SiC (polytype 4H, P63mc) with 3.8×10²⁰ cm⁻³ of As impurities at 0.781% occupancy of the Si sublattice (periodic array of neutral dopants, site beside 4 C (quasi-cubic), at the undoped r2SCAN lattice, site symmetry 3m, no spin-orbit coupling) was studied in r²SCAN (remark: not checked against measurements; another form is close in energy, and other methods may prefer it), where its Fermi velocity relative to that of the undoped band, corrected for supercell zone folding equals 0.94, its fraction of spectral weight remaining in the unfolded band at the Fermi surface (FS) equals 80 %, its projection of the band onto As atoms at the Fermi surface equals 3.5 % and its percentage contribution of the replaced atom to the undoped band at the Fermi level equals 0.5 %. Within HSE06 on r2SCAN geometries, a Zn atom (bonded to 4 O; 3.30 Å from the defect) at an O vacancy holding one H (charge -1; as H on metal; the missing O was bonded to 1 Ga and 3 Zn; nearest metals Ga at 1.7 Å, Zn at 1.8 Å, Zn at 2.1 Å, Ga at 3.7 Å and In at 3.7 Å) in a-InGaZnO4 (low density, 4.75 g/cc) (remark: such values missed their lab check; a learned potential made the glass; it may ionize in a larger cell; metals trap two of the electrons, and in HSE06 such forms are almost never as stable as charge +1) is found to have an electric quadrupole interaction constant C_Q(⁶⁷Zn) of 27.4 MHz.